Computed values

| compound | space group | case | method | result |
|---|---|---|---|---|
| MnFeF5 | C2/c | - | derived from displacements and Berry phases for the dielectric response (r2SCAN+U) | wavenumber of the lowest infrared-active vibration 68 cm^-1 |
| Fe5Co3 | Im-3m | - | GGA-PBEsol | ρph(300 K) along the most conductive axis 2.77 μΩ cm; mean spin polarisation of the phonon-limited current 89 %; magnitude of the mean spin polarization P of the phonon-limited conductivity 89 %; max. current spin polarization P_max over all directions (e–ph scattering only) 89 % |
| monoclinic BiTe2 | C2/m | temperature: 600, bands: hse06, carriers: electrons, doping: 19 | perturbation theory (r2SCAN) | optical dielectric constant (AMSET input) 21.2 |
| tetragonal Zr2FeNiSb2 | I-42d | temperature: 600, doping: 21 | r2SCAN with spin-orbit coupling | conductivity effective mass m*c at 600 K for an electron concentration of 10²¹ cm⁻³ 1.22 m0; maximum n-type power factor at 600 K (τ = 10 fs) 20.9 μW/(cm K²); peak thermoelectric power factor (PF) for electrons along the most favorable axis at 600 K with a constant relaxation time of 10 fs 26.2 μW/(cm K²); hole transport effective mass at 600 K and a carrier density of 10²¹ cm⁻³ 2.03 m0; (S²σ)_max for hole doping (CRTA, τ = 10 fs, T = 600 K) 60.3 μW/(cm K²); doping-optimized p-type power factor along the most favorable axis at 600 K for a 10 fs scattering time 88.2 μW/(cm K²) |